At the PBEsol level, the rubidium mercury selenide Rb₂HgSe₂ (C2/m) shows an electron effective mass of 0.34 m₀. According to PBE+U, beryllium ferrite (Pnma) has a maximum spin magnetic moment on a single atom of 4.290 μB. According to HSE06, RbInS2 (R-3m) (on the lattice of RbRhS2) has a calculated direct gap E_g,dir of 4.060 eV. At the SevenNet-0 (machine-learned potential) level, the sodium beryllium antimonide NaBeSb (P4/nmm) shows an elastic tensor component C44 of 11.72 GPa, a Voigt-Reuss-Hill Poisson ratio ν_VRH of 0.323, an isotropic aggregate V_P of 3.215 km s⁻¹, a polycrystalline transverse sound velocity of 1.643 km s⁻¹ and a Debye temperature from elastic constants of 195.2 K. At the r2SCAN level, the strontium magnesium zinc silicide SrMgZnSi₂ (P4₂/mmc) shows a density ρ of 3.748 g/cm³ and an average distance from each atom to its closest neighbor of 2.693 Å. At the r2SCAN level, the Pt-Rh-Ni-Al compound PtRhNiAl₃ (Cmmm) shows a density of states within about 0.4 eV of the Fermi energy of 0.384 states/eV per atom and an E − E(I4/mmm ordering) of 5.601 meV per atom. According to HSE12, Bi4P2Se3 (P-3m1) has a calculated direct gap E_g,dir of 0.853 eV. At the PET-OMAD-S (machine-learned potential) level, the rubidium potassium mercury antimonide RbKHgSb (P6₃mc) (remark: without LO-TO splitting) shows a highest optical phonon frequency at Γ of 105 cm-1. At the evGW0@r2SCAN level, B₄BiAsSb₂ (Amm2) (+1.6% biaxial strain in the (001) plane) shows a strong-absorption onset (α = 10 μm⁻¹) of 2.920 eV, a reflectance at 589 nm of 32.33 %, a refractive index n (λ = 589 nm) of 3.635, an Im(ñ) at 589 nm of 0.072, a refractive index n (λ = 193 nm) of 2.165 and an Im(ñ) at 193 nm of 3.196. At the r2SCAN level, Ta2MnPd9 (P4/mmm) shows a volume of 15.1 Å^3/atom. At the r2SCAN-L level, the ytterbium platinum boride YbPt₃B₂ (P6/mmm) shows a formation energy per atom of -0.62 eV atom⁻¹. At the PBEsol level, CuNi2InSb (P3m1) shows a formation energy per atom of -0.14 eV atom⁻¹.